Mg3ZnO4 (space group P4/mmm) by AM05 → volume 9.6 Å³/atom
NbP2 (space group C2/m), +3.6% uniaxial strain along [010], other dimensions held by HSE06 → energy relative to the unstrained cell 18.01 meV/atom, uniaxial stress, positive in tension 9.648 GPa
W₂Cr (space group C2/m, no. 12) by HSE06 → elastic Debye temperature 437.5 K
TiSiC₂ (space group P4̄m2, no. 115) by PBEsol → elastic Debye temperature 592.8 K
CaSrNI (space group P3̄m1, no. 164) by r2SCAN → electron effective mass 0.70 m_e
BiTeF (space group P3m1, no. 156), uniaxial strain ∥ [112̄0]: +1.6%, transverse dimensions constant by r2SCAN+D3(BJ) → lowest optical phonon at the zone centre (negative if imaginary) 61.85 cm⁻¹
CdAg₂GeS₃Se (space group Cm, no. 8) by PBEsol (remark: doubtful: the gap is so narrow that the bands may be inverted) → electron effective mass 0.06 m_e
Hf2Sn (space group Cmmm) by HSEsol → elastic Debye temperature 262.0 K
Sn3S2Se4 (space group P-3m1), +1.5% biaxial strain in the (0001) plane by HSE06+D3 (remark: without LO-TO splitting) → highest zone-center phonon 325 cm-1
HgCd3SeTe3 (space group P3m1) by MS0 → formation energy -0.43 eV/atom
Sr2PdPtAg2Ge4 (space group C222) by AM05 → density of states within about 0.4 eV of the Fermi level 0.461 states/eV per atom
Sr2ZnTe2F2 (space group P-4m2), +2.4% biaxial strain in the (100) plane by PBEsol → static dielectric constant 13.8
ZrSc₂MgO (space group P4/mmm, no. 123) by r2SCAN → lowest optical phonon at the zone centre (negative if imaginary) 192.8 cm⁻¹, resistivity from phonons at 300 K (in the basal plane) 35.48 μΩ cm, resistivity from phonons at 300 K (along c) 31.94 μΩ cm, electron-phonon coupling constant λ 0.434, electrons' mean free path at 300 K 5.324 nm
TaHf₃C (space group Pm3̄m, no. 221) by PBEsol (remark: without LO-TO splitting) → highest zone-center phonon 559 cm-1
LiO (space group Pnma, no. 62) by PBEsol → density 2.361 g/cm³, mean distance to the nearest neighbour 1.759 Å, lattice constant a 5.321 Å, lattice constant b 3.937 Å, lattice constant c 6.160 Å, shortest distance from Li to another atom 1.982 Å [measured: LiO (hexagonal, P63/mmc): density 2.363 g/cm³]
NiCoHfSi₂ (space group I4̄m2, no. 119) by r2SCAN+rVV10 → volume 13.2 Å³/atom
AgPd₂Ca₂ (space group Immm, no. 71) by r2SCAN+rVV10 → density of states within about 0.2 eV of the Fermi level 0.305 states/eV per atom
CuZnInSe3 (space group Cm) by r2SCAN → lowest optical phonon at the zone centre (negative if imaginary) 53.29 cm⁻¹
NbHfN (space group Pmn2₁, no. 31) by LDA → density of states within about 0.2 eV of the Fermi level 0.332 states/eV per atom
In₂CaS₄ (space group Cccm, no. 66) by PBEsol (remark: doubtful) → electron effective mass 0.27 m_e
Cr₂Ti (space group Fd3̄m, no. 227), +3% (001) biaxial strain, out-of-plane dimension fixed by HSE06 → lowest optical phonon at the zone centre (negative if imaginary) 216.5 cm⁻¹
SiGe₃ (space group R3̄m, no. 166) by SOGGA → formation energy 0.01 eV/atom
HgMgS₂ (space group R3m, no. 160) by PBEsol → calculated smallest direct gap 0.700 eV
SrLi₂SiS₄ (space group I4̄2m, no. 121) by PBEsol → elastic Debye temperature 378.5 K